DFT results

Sb_5 on bare Si(100)-p(2×2) featuring buckled surface dimers, no passivation, lowest flat-lying form / r2SCAN+rVV10 / shortest Sb-Sb distance within the cluster: 2.82 Å / shortest distance to a surface Si atom: 2.58 Å / net Hirshfeld spin moment on the cluster: 0.8 μB / adhesion energy against the free cluster frozen in this shape (positive if bound): 9.46 eV